compound, symmetry, functional, average nearest-neighbor distance for nitrogen atoms [Å]
triclinic InGaAlBAs2N2, P1, PBEsol, 1.450
monoclinic SrN, C2/m, r²SCAN, 1.883